First-principles data

[r2SCAN+rVV10] MoTiTe4 (P-6m2): density of states within about 0.4 eV of the Fermi level = 0.318 states/eV per atom
[LAK] SnC (P63mc), neutral Sn vacancy (site 2 of 2), 32-atom cell, C-rich (remark: doubtful: it includes the strain energy of another functional's geometry): formation energy = 7.35 eV
[PBE+D3(BJ)] SnPt3S2Se6 (P2/m): volume = 20.8 Å³ per atom
[r²SCAN] YNbO4 (P2/c): formation energy = -3.52 eV per atom